Calculated properties

r²SCAN gives the Mg-Ru-Ga compound Mg₈RuGa₂ [C2/m] an elastic tensor component C46 of -1.5 GPa.
r²SCAN+U+rVV10 gives ZnMn₃O₁₀ (zinc manganese oxide) [P1] an elastic tensor component C46 of 0.7 GPa and an elastic tensor component C56 of -0.9 GPa.
r²SCAN predicts that Fe₂NiPdN (iron nickel palladium nitride) [P4/mmm] (remark: elastically unstable) has an elastic tensor component C66 of -26.3 GPa.
r²SCAN+U gives MnTi3(PO4)6 [R3] an elastic tensor component C15 of -0.7 GPa.
r²SCAN gives the Ba-Ag-In compound Ba₂Ag₃In₅ [P4̄m2] an elastic tensor component C44 of 12.0 GPa.
r²SCAN gives the Sc-Fe-Pd compound Sc₃FePd₂ [P4/mmm] an elastic tensor component C11 of 135 GPa, an elastic tensor component C12 of 97.1 GPa and an elastic tensor component C33 of 150 GPa.
r²SCAN predicts that the Ba-Ir-Ag-Au compound Ba₈IrAgAu₂ [P2/m] has an elastic tensor component C35 of 0.1 GPa.
r²SCAN predicts that the Ti-V-Ir compound TiV₂Ir [P4₂/mmc] has an elastic tensor component C33 of 370 GPa.
r²SCAN predicts that Ni6GeTe2 [I4mm] has an elastic tensor component C66 of 42.0 GPa.
r²SCAN+rVV10 predicts that MgIn5Te8 [C2] has an elastic tensor component C46 of 0.8 GPa.
r²SCAN+rVV10 gives La₆IrSe₅ (lanthanum iridium selenide) [C2/m] an elastic tensor component C55 of 44.5 GPa, an elastic tensor component C66 of 32.8 GPa, an elastic tensor component C15 of -12.9 GPa, an elastic tensor component C25 of 12.6 GPa and an elastic tensor component C35 of 0.3 GPa.
r²SCAN+rVV10 predicts that the La-Co compound LaCo [R3̄m] has an elastic tensor component C44 of 15.5 GPa and an elastic tensor component C14 of 4.4 GPa.
r²SCAN predicts that Ti2AuGa [P4/mmm] has an elastic tensor component C12 of 71.9 GPa.
r²SCAN predicts that the Sc-Mn-Ir compound Sc₂Mn₃Ir [C2/m] has an elastic tensor component C11 of 167 GPa, an elastic tensor component C12 of 53.2 GPa, an elastic tensor component C13 of 67.1 GPa, an elastic tensor component C22 of 174 GPa, an elastic tensor component C23 of 52.7 GPa and an elastic tensor component C33 of 236 GPa.
r²SCAN gives CaIn(PO₄)₂ [C2/m] an elastic tensor component C46 of 3.0 GPa.
r²SCAN predicts that YCo2Ga2 [I4/mmm] has an elastic tensor component C44 of 37.8 GPa.